Within r2SCAN+rVV10, rhombohedral In2Te6Zn3 (R3, #146) is found to have a formation energy of -0.48 eV/atom.

Within r2SCAN+rVV10, CsTl3Sn (Cmcm) is found to have a volume of 35.0 Å³/atom.

monoclinic Cu2GeS2Te2Zn (C2, #5) was studied in phonons at Γ and the response to a field (r2SCAN), where its static permittivity, as AMSET was given it equals 14.3 and its polar phonon's effective energy equals 28 meV.

tetragonal SSe4Zn5 (I-4, #82) was studied in r2SCAN, where its bulk modulus equals 68 GPa.

half-Heusler CoSbZr was studied in HSE06, where its computed band gap equals 1.57 eV.

ThGeO4 (I41/amd) was studied in r2SCAN+rVV10, where its formation energy equals -3.06 eV/atom.

Within r2SCAN+U, orthorhombic CuO2Sr is found to have a volume of 14.3 Å³/atom.

inverse perovskite InNPr3 was studied in phonons alone in r2SCAN, at 300 K, where its mean free path of electrons at 300 K in r2SCAN, with any correction for spin-orbit coupling equals 8.4 nm and its phonon-limited resistivity at 300 K equals 32.98 μΩ cm.

Within r2SCAN's bands fitted to HSE06's (with spin-orbit coupling), orthorhombic MgSe3Zn2 (Imm2, #44) is found to have a band gap of the bands used, in HSE06 with spin-orbit coupling of 2.69 eV.

Within PBEsol+DMFT at 600 K with no U on the anions, monoclinic Co3NaNiO8 (C2/m, #12) (remark: as a metal, which may be false) is found to have a daylight transmittance of a metal's 10 nm film by DMFT of 45 %, a weight of the conductivity under 0.5 eV by DMFT, as a share of the bands' of 58 %, a solar absorptance of a metal's flat surface by DMFT of 70 %, an absorption coefficient at 633 nm by DMFT of 22.8 per μm, a reflectance at 633 nm by DMFT of 30 % and a gap of the paramagnet in DMFT's optics of 0.0 eV.

orthorhombic LiNiO4P (Pnma, #62) was studied in r2SCAN+U, where its lowest optical vibration at Γ equals 114 cm⁻¹.

orthorhombic HfN4Zr2 (Pnma, #62) was studied in r2SCAN, where its shear modulus equals 131 GPa and its Young's modulus equals 332 GPa.